Compound & Symmetry & Case & Theory & Surface formation energy [J/m²] \\
\hline
Hf11N12 & #166 & (0001) surface plane & r2SCAN & 0.15 \\
MoNb3TmS8 & #194 & (0001) surface plane & r2SCAN & 0.72 \\
CdZr2O & #194 & (20-21) surface plane & r2SCAN & 1.38 \\
Ba3Si4C6 & #191 & (0001) surface plane & r2SCAN & 0.41 \\
Sr3P2O & R-3c & (10-11) surface & r2SCAN & 0.70 \\
YCo5 & P6/mmm & (10-10) surface & r2SCAN & 1.88 \\
Ta3MgBa3KN8 & #14 & (10-2) surface plane & r2SCAN & 1.14 \\
D024 TiPd3 & P63/mmc & (10-10) surface & r2SCAN & 1.93 \\
Be2SiS2Br4 & Fdd2 & (001) surface & r2SCAN & 0.03 \\
W4Cu2O13 & #2 & (100) surface plane & r2SCAN & 0.39 \\
NaSn6Ge24MoTe32 & P1 & (010) surface & r2SCAN+rVV10 & 0.36 \\
Ta2ZnS6 & #162 & (21-30) surface plane & r2SCAN+D4 & 0.53 \\
Ba2Ag6As5 & I4/mmm & (001) surface & r2SCAN & 0.46 \\
Ga2O3 (gallium oxide) & #166 & (0001) surface plane & r2SCAN+rVV10 & 0.25 \\
Mo2VSi6 & #21 & (111) surface plane & r2SCAN & 2.19 \\
Mo3Al2C & P4132 & (211) surface & r2SCAN & 2.29 \\